Computed values

1. amorphous InGaZnO4 (cooled at 3 K/ps), H atom (neighbours In at 1.79 Å (which has 5 O), Ga at 2.14 Å (5 O); nearest O at 2.45 and 2.47 Å) at interstitial H (charge -1; as H on metal; nearest metals In at 1.8 Å, Ga at 2.1 Å, Ga at 2.6 Å, Ga at 2.8 Å and Ga at 2.8 Å): LAK on r2SCAN geometries (remark: such values missed their lab check, which had only other elements; a learned potential made the glass; usually not the lowest form at this charge; includes a lasting rearrangement of the glass) C_Q(²H) 0.060 MHz, electric-field-gradient (EFG) asymmetry η 0.05